First-principles data

isolated slab with 6 metal-atom layers built from bulk P21/c ZrO2 in the (-111) orientation, with 2 H2O taken up on each face, doped with 1 La for Zr and 1 interstitial H per 44 Å² cell, dopants in the outermost cation layer by r2SCAN+rVV10 (remark: not checked against measurements) -> solution energy (taking up hexagonal La2O3 and H2O and giving off monoclinic ZrO2) -0.730 eV per La
freestanding Hf0.5Zr0.5O2 membrane with (001) faces and 6 cation layers, derived from the antipolar orthorhombic Pbca polymorph, indexed on a 10.0 × 5.2 × 5.1 Å cell, Hf and Zr in alternate planes, bare, doped with 1 La for Hf and 1 interstitial H per 53 Å² cell, dopants in the second cation layer by r2SCAN+rVV10 (remark: not checked against measurements) -> solution energy (taking up hexagonal La2O3 and H2O and giving off monoclinic HfO2) -0.694 eV per La, change on doping in the vacuum-level step (face near the dopants minus far face) -0.05 eV
isolated slab with 6 metal-atom layers built from bulk P21/c HfO2 in the (111) orientation, bare, doped with 2 La for Hf and 1 O vacancy per 49 Å² cell, dopants in the outermost cation layer by one-shot HSE06 on r2SCAN+rVV10 orbitals and geometries (remark: not checked against measurements) -> solution energy (taking up hexagonal La2O3 and giving off monoclinic HfO2) -0.831 eV per La